Simulation summary

According to HSE, the ordered Hg0.5Zn0.5Te(010) surface in Pmc21 (Te termination above Zn, from the bulk band edges) has an ionisation energy of 5.4 eV.
According to HSE, O on the Cl site in orthorhombic AgCsCl2 (4c position, (x, y, z) = (0, 0.72, 0.25)) (remark: further charges may be stable) has an E(0/−) - E_VBM of 1.25 eV and an E_CBM - E(0/−) of 2.54 eV.
According to r²SCAN with HSE06 band edges, a vacant N site in TaMg2N3 in C2/m (Wyckoff 8j, x = 0.25, y = 0.17, z = 0.27) (remark: further charges may be stable) has an E(3+/2+) - E_VBM of 1.14 eV, an E_CBM - E(3+/2+) of 0.99 eV, an E(2+/+) - E_VBM of 1.71 eV, an E_CBM - E(2+/+) of 0.42 eV, an E(+/0) - E_VBM of 2.13 eV and an E_CBM - E(+/0) of 0.00 eV.
According to r²SCAN, the (001) surface of Sr2CuWO6 in I4/m (ending in half a plane of Sr over O) has a mean tensile surface stress (τ_11 + τ_22)/2 of -0.8 N/m.